Formula	Symmetry	System	Theory	DOS near EF (about ±0.4 eV) [states/eV per atom]
yttrium platinum silicide Y2PtSi3	Fmmm	lutetium replacing yttrium (next to 4 Pt and 8 Si), sublattice concentration 1/8	DFT (r2SCAN)	0.328
scandium palladium silicide ScPd5Si	P4/mmm	neutral missing scandium atom, 28-atom supercell	r2SCAN+SOC	0.356